First-principles data

PBEsol predicts that orthorhombic intermetallic V5Al (Cmmm) (remark: without LO-TO splitting) has a highest phonon wavenumber at q = 0 (without LO–TO splitting) of 390 cm-1.

PBEsol gives tetragonal cobalt aluminum silicide Co2AlSi (P4/mmm) a K_0 of 219 GPa.